Li2Mg2GeTe [R-3m] by DFT-HSE06 => calculated energy gap 1.06 eV